We ran rev-vdW-DF2 on the band of the antisymmetric deformation of CH3 bonded to Si (6 modes per cell) at the reacting site after the step Hf-O-H* + SiMe3(NMe2) → Hf-O-SiMe3* + HNMe2 (earlier: HfCl4 binds at O-H and loses Cl as HCl, then H2O replaces the grafted group's Cl with OH, releasing HCl (three times)) on α-cristobalite SiO2(101) with 4.9 single silanols per nm² (1.6 nm² cell) (remark: such values missed their lab check in r2SCAN+rVV10; another conformer than in r2SCAN+rVV10; the product may have lower forms) and found that its ω_harm (intensity-weighted mean) is 1406 cm⁻¹.